{"compound": "Al4TeSeS2", "system": "neutral sulfur vacancy (site 2 of 2) in a sheet, supercell size: 32 atoms", "method": "HSE06@PBE", "remark": "doubtful", "CBM depth below vacuum [eV]": 4.01}
{"compound": "Ti2CaSrO6", "space_group": "#121", "system": "(100) surface, 5.5 Å thin film", "method": "GGA-PBE", "CBM depth below vacuum [eV]": 2.39}
{"compound": "Bi2Te2Se", "space_group": "#166", "system": "atomically thin sheet, 3-layer", "method": "r²SCAN+D3(BJ)", "CBM depth below vacuum [eV]": 4.56}
{"compound": "SnSi2", "space_group": "C2/m", "system": "(100) surface, 18.5 Å film, hydrogen-capped", "method": "GGA-PBE", "CBM depth below vacuum [eV]": 3.94}
{"compound": "aluminium nitride (AlN)", "system": "atomically thin sheet", "method": "PBE+D3(BJ)", "CBM depth below vacuum [eV]": 1.93}
{"compound": "HfZrS4", "space_group": "P21/m", "system": "(010) surface, 3.8 Å film", "method": "GGA-PBE", "CBM depth below vacuum [eV]": 4.57}
{"compound": "beta-AlGaO3", "system": "(100) surface, 5.8 Å thin film", "method": "GGA-PBEsol", "CBM depth below vacuum [eV]": 3.77}
{"compound": "α-cristobalite SiO2", "space_group": "P43212", "system": "(001) surface, 7.0 Å film", "method": "HSE", "CBM depth below vacuum [eV]": 4.09, "measured": "SiO2 (phase not stated): electron affinity 0.9 eV"}
{"compound": "3R-molybdenum(IV) selenide", "system": "atomically thin sheet, 2-layer", "method": "rev-vdW-DF2", "CBM depth below vacuum [eV]": 4.11}
{"compound": "YKC4", "space_group": "#12", "system": "(010) surface, 5.8 Å thin film", "method": "DFT-LDA", "CBM depth below vacuum [eV]": 3.51}
{"compound": "hexagonal diamond elemental silicon", "space_group": "#194", "system": "(11-20) surface, d_slab = 15.3 Å, hydrogen termination", "method": "r²SCAN", "CBM depth below vacuum [eV]": 3.53}
{"compound": "chalcopyrite BeSiAs2", "space_group": "I-42d", "system": "(110) surface, 3.8 Å film", "method": "WC", "CBM depth below vacuum [eV]": 4.36}
{"compound": "Pt3SSe5", "space_group": "#146", "system": "atomically thin sheet, 1 monolayer", "method": "r²SCAN+rVV10", "remark": "doubtful", "CBM depth below vacuum [eV]": 4.55}
{"compound": "Mg2SnS3", "space_group": "Immm", "system": "(010) surface, 5.5 Å film", "method": "GGA-PBE", "CBM depth below vacuum [eV]": 2.94}
{"compound": "cubic rubidium hexabromostannate(IV)", "system": "(111) surface, 19.1 Å thin film", "method": "GGA-PBE", "CBM depth below vacuum [eV]": 4.93}
{"compound": "manganic chloride (MnCl3)", "space_group": "#153", "system": "atomically thin sheet, 2-layer", "method": "HSE", "remark": "not the ground state", "CBM depth below vacuum [eV]": 6.36}